crystal; symmetry; method; remark; ΔEf [eV atom⁻¹]
La3YLu2Se3S3; Cm; PET-OMAD-S (machine-learned potential); -; -1.88
S₅Sn₄; I4/m; MACE-MPA-0 (machine-learned potential); -; -0.37
PbSi4C5; R3m; PET-OMat-S+D3(BJ) (machine-learned potential); -; 0.21
Ag2GeSiS4; Fmm2; HSE06; -; -0.37
PbSc; Cmcm; HSE06; -; -0.45
BHS; P2₁/m; LDA; -; -0.30
Cs₂MgNa₂O₄Zn; C2; MACE-MPA-0 (machine-learned potential); -; -1.63
InSe₃Y; P3m1; LDA; -; -1.17
CaLaBiTe; R3m; r2SCAN; -; -1.56
Ba₂H₃In₃Sn₃Sr; R3; SCAN; doubtful: it includes the strain energy of another functional's geometry; -0.57
Au2CuAl; P4/mmm; LAK; -; -0.16
Ge₃Se₆Sn₂; C2; AM05; doubtful: it includes the strain energy of another functional's geometry; -0.27
c-Hf₃N₄; -; r2SCAN; -; -1.79
Al₄BiGaP₄; R3m; PBEsol+D3(BJ); doubtful: it includes the strain energy of another functional's geometry; -0.26
PtZn2Al; P4/mmm; r2SCAN; -; -0.47
AgScSrTe₃; Cmcm; MS0; -; -1.20
Lu2Sc4TaO12; P1; MACE-MPA-0 (machine-learned potential); -; -3.54
CaO₆PtRh; P312; SCAN+rVV10; -; -1.37
NbV; Fd3̄m; RPA@r²SCAN; doubtful: it includes the strain energy of another functional's geometry; 0.06
Ti5Ru3; P4/mmm; vdW-DF3-opt1; -; -0.61
As₂CaCu₂; I4/mmm; LDA; doubtful: it includes the strain energy of another functional's geometry; -0.50
AlGaIn₂P₄; Cm; PET-OMAD-S (machine-learned potential); -; -0.32
BaMg₃O₅Sr; Imm2; SevenNet-0 (machine-learned potential); -; -2.55
AuCs₂I; R3̄m; PBEsol; -; -0.90
Fe₂InTa; Fm3̄m; HSE06; -; 0.44
F₇LuRbY; Amm2; PET-MAD-S 1.6+D3(BJ) (machine-learned potential); -; -4.21
CuScSe₂; P3̄m1; PBEsol; -; -1.08
Ti2CuPdGa2; P-6m2; PET-OMAD-S (machine-learned potential); -; -0.51
AgSn; P2₁/m; PET-OMat-S (machine-learned potential); -; 0.02
GeLi₂PbS₂SeTe; Cm; optB88-vdW; -; -0.83
H₂HfSe; R3m; RPA@r²SCAN; doubtful: it includes the strain energy of another functional's geometry; -0.81
AlGa₅PSb₅; P3m1; PBEsol; -; -0.11